Hf2Co17 (R-3m) by r2SCAN meta-GGA → plasma frequency 3.66 eV, Fermi-surface rms average of vF 3.07 ×10⁵ m/s, product of electrical resistivity ρ and carrier mean free path λ 14.9 ×10⁻¹⁶ Ω m², lowest Drude plasma frequency 3.43 eV, Drude plasma energy (maximum over directions) 4.07 eV, ρ × λ (best axis) 11.9 ×10⁻¹⁶ Ω m²
Ba3MnRu2O9 (No. 164) by r2SCAN+U → VB1–VB2 splitting in the spin channel of the VBM 0.03 eV
InVCl2F (No. 123) by r2SCAN+U → average volume of indium atoms by Bader partitioning 27.0 Å³, average volume of vanadium atoms by Bader partitioning 11.1 Å³, average volume of chlorine atoms by Bader partitioning 26.3 Å³, average volume of fluorine atoms by Bader partitioning 14.8 Å³
Cs2CeCl6 (No. 164) by r2SCAN with spin–orbit coupling → valence-band spin-splitting energy 0.00 meV, spin-splitting coefficient αVB 0.00 eV Å, SOC-induced conduction-band spin splitting 0.00 meV, coefficient α of the linear-in-k spin splitting in the conduction band 0.00 eV Å